Compound	Space group	System	Theory	Remark	Result
Ta3VO10	Pm	+3.6% biaxial strain in the (001) plane	PET-OMat-S (machine-learned potential)	-	strain energy 26.06 meV/atom; mean biaxial stress (tension positive) 7.286 GPa
ordered Si0.5Ge0.5	Iba2	+3.6% biaxial strain in the (001) plane	MACE-MPA-0 (machine-learned potential)	-	strain energy 20.70 meV/atom; mean biaxial stress (tension positive) 4.415 GPa
Ti2Ga	P63/mmc	+1% uniaxial strain along [11-20]	PET-OMat-S (machine-learned potential)	-	strain energy 0.761 meV/atom; uniaxial stress (+ tensile, − compressive) 1.527 GPa
ordered Cd0.5Zn0.5S0.2Te0.8	Cm	+2% biaxial strain in the (100) plane, other dimensions held	DFT-PBEsol	-	strain energy 7.554 meV/atom; mean biaxial stress (tension positive) 1.995 GPa
La3Ag3Si2Ge	P-6	+0.5% biaxial strain in the (0001) plane	DFT-PBEsol	-	strain energy 0.326 meV/atom; mean biaxial stress (tension positive) 0.556 GPa
ordered Mg0.75Zn0.25S0.5Se0.5	I4/mmm	+2.25% uniaxial strain along [100], other dimensions held	DFT-PBE	-	strain energy 3.360 meV/atom; uniaxial stress (+ tensile, − compressive) 2.497 GPa
CoCu2	I4/mmm	+2% biaxial strain in the (110) plane	MACE-MPA-0 (machine-learned potential)	-	strain energy 2.994 meV/atom; mean biaxial stress (tension positive) 1.862 GPa
Ti4NbN5	R-3m	-0.75% uniaxial strain along [11-20]	PET-MAD-S 1.6 (machine-learned potential)	-	strain energy 0.586 meV/atom; uniaxial stress (+ tensile, − compressive) -2.471 GPa
CoNiSi4	C2/m	+3% uniaxial strain along [001]	PET-MAD-S 1.6 (machine-learned potential)	-	strain energy 7.383 meV/atom; uniaxial stress (+ tensile, − compressive) 6.203 GPa
tetragonal perovskite barium metatitanate	-	+3% biaxial strain in the (110) plane	MACE-MPA-0+D3(BJ) (machine-learned potential)	-	strain energy 18.25 meV/atom; mean biaxial stress (tension positive) 6.939 GPa
KNbH3	Pm-3m	-1% biaxial strain in the (111) plane	DFT-PBEsol	-	strain energy 1.470 meV/atom; mean biaxial stress (tension positive) -1.478 GPa
orthorhombic lanthanum orthotantalate	-	-3.6% biaxial strain in the (001) plane	DFT-PBE	-	strain energy 23.65 meV/atom; mean biaxial stress (tension positive) -6.753 GPa
Cu2H2OS	Pm	-1.6% uniaxial strain along [010]	PET-OMat-S+D3(BJ) (machine-learned potential)	doubtful: it relaxed to a cell whose proportions differ from the given one's by over 8%	strain energy 0.425 meV/atom; uniaxial stress (+ tensile, − compressive) -1.106 GPa
Mg3Sb2As2P2	Cmm2	+1% uniaxial strain along [010], other dimensions held	MACE-MPA-0 (machine-learned potential)	-	strain energy 0.551 meV/atom; uniaxial stress (+ tensile, − compressive) 0.653 GPa
WTeSe	-	isolated sheet, +2.25% biaxial strain in its plane	PET-OMat-S (machine-learned potential)	-	strain energy 12.38 meV/atom; average in-plane stress σ2D (+ tensile, − compressive) 2.477 N/m
t-tellurium	-	-1% uniaxial strain along [1-100]	PBE+D3(BJ)	-	strain energy 0.319 meV/atom; uniaxial stress (+ tensile, − compressive) -0.312 GPa
In6SbAs5	P3m1	-3% uniaxial strain along [0001]	DFT-PBE	-	strain energy 7.011 meV/atom; uniaxial stress (+ tensile, − compressive) -2.393 GPa
TaNbV2N4	Pm	+1.5% uniaxial strain along [100]	PET-OMat-S (machine-learned potential)	-	strain energy 3.394 meV/atom; uniaxial stress (+ tensile, − compressive) 7.407 GPa
HfTi2SiO8	Pm	+3% uniaxial strain along [010], other dimensions held	MACE-MPA-0+D3(BJ) (machine-learned potential)	-	strain energy 11.62 meV/atom; uniaxial stress (+ tensile, − compressive) 11.76 GPa
SrCd2Sb2	P-3m1	+2.25% biaxial strain in the (10-10) plane	PET-OMat-S (machine-learned potential)	-	strain energy 6.310 meV/atom; mean biaxial stress (tension positive) 1.387 GPa
Hg3SeTe2	P3m1	-3.6% uniaxial strain along [0001], other dimensions held	DFT-PBEsol	-	strain energy 10.51 meV/atom; uniaxial stress (+ tensile, − compressive) -2.696 GPa
aluminium nitride	-	-1.5% uniaxial strain along [11-20]	MEAM (force field)	-	strain energy 1.475 meV/atom; uniaxial stress (+ tensile, − compressive) -3.131 GPa
rock-salt rubidium chloride	-	+3% biaxial strain in the (001) plane, other dimensions held	DFT-PBEsol	-	strain energy 7.035 meV/atom; mean biaxial stress (tension positive) 1.059 GPa
PtNiGeSi	Pmn21	+2.25% biaxial strain in the (100) plane, other dimensions held	MACE-MPA-0 (machine-learned potential)	-	strain energy 13.26 meV/atom; mean biaxial stress (tension positive) 6.112 GPa
HfZr2NbO8	Pmm2	+3% uniaxial strain along [100]	DFT-PBE	-	strain energy 6.825 meV/atom; uniaxial stress (+ tensile, − compressive) 6.490 GPa
GaAl3P3As	Cm	+1% biaxial strain in the (001) plane	GFN1-xTB (tight binding)	-	strain energy 1.570 meV/atom; mean biaxial stress (tension positive) 1.127 GPa
TiMoSTe3	P3m1	-1.5% uniaxial strain along [0001]	DFT (LDA)	-	strain energy 0.848 meV/atom; uniaxial stress (+ tensile, − compressive) -0.748 GPa
Ag2ZnGeS4	I-4	-0.75% biaxial strain in the (001) plane	DFT (LDA)	-	strain energy 0.593 meV/atom; mean biaxial stress (tension positive) -0.547 GPa
Mn2FeCo	P4mm	+0.75% biaxial strain in the (110) plane	MEAM (force field)	-	strain energy 1.245 meV/atom; mean biaxial stress (tension positive) 2.212 GPa
PbSi7C8	P3m1	+1.5% uniaxial strain along [0001]	GFN1-xTB (tight binding)	-	strain energy 3.164 meV/atom; uniaxial stress (+ tensile, − compressive) 5.642 GPa
wurtzite CdTe	P63mc	+2% biaxial strain in the (11-20) plane	DFT-PBEsol	-	strain energy 4.942 meV/atom; mean biaxial stress (tension positive) 1.259 GPa
ordered Ge0.6Si0.4	R3m	+3% biaxial strain in the (100) plane	GFN1-xTB (tight binding)	-	strain energy 18.36 meV/atom; mean biaxial stress (tension positive) 3.942 GPa